Computed values

With PBEsol on HSE06 geometries, we obtain for a nearest-neighbor S_O–W_Hf pair in baddeleyite-type hafnium oxide (charge +1, spin 1/2, on the O site with 4 Hf at a mean 2.20 Å, about C1 symmetry, nucleus: Hf with 6 O at 2.00 to 2.36 Å and 1 S at 2.48 Å, 3.77 Å from the atom with the most spin) (remark: hardly checked against measurements for such a metal; the isotropic part lacks core polarization) an isotropic hyperfine coupling constant of ¹⁷⁷Hf of 16.9 MHz and a ¹⁷⁷Hf anisotropic hyperfine parameter b (A∥ = a + 2b) of 0.97 MHz.